DFT results

Compound, Space group, Case, Functional, Remark, Result
monoclinic HfO2, P21/c, "interstitial Fe, charge -1, spin 1/2, about C1 symmetry, nucleus: Hf with 7 O at 2.05 to 2.30 Å and 1 Fe at 2.62 Å, 2.62 Å from the atom with the most spin", PBEsol on HSE06 geometries, "hardly checked against measurements for such a metal; the orbital term is left out, and may be large; the isotropic part lacks core polarization", isotropic ¹⁷⁷Hf hyperfine coupling a -5.15 MHz; axial ¹⁷⁷Hf hyperfine coupling b (A∥ = a + 2b) -0.82 MHz
"Mg-doped, O-deficient tetragonal HfO2 (P42/nmc) with Mg on 3.12% of cation sites and compensating vacancies on 1.56% of O sites", -, "epitaxially strained to the (111) plane of the polar phase at +2% biaxial strain, in its own lowest-energy orientation, single Hf31MgO63 SQS", PBEsol, "the same calculation in r2SCAN+rVV10 missed its lab check; the tetragonal cell is distorted, and is tetragonal only on average", energy relative to the polar Pca21 film 23.3 meV per formula unit
scission of surface-bound CCHCC into surface-bound CHCC and a carbon adatom on Ru(0001), -, -, RPBE//rev-vdW-DF2, -, activation barrier from the adsorbed reactant 1.10 eV
initially clean bixbyite Y2O3(111) with 0.5 O atoms per nm² each replaced by 2 Cl, -, 1.94 nm² supercell, RPBE//r²SCAN+rVV10, -, shift of the vacuum level from the unmodified surface (against the potential deep in the slab) 0.33 eV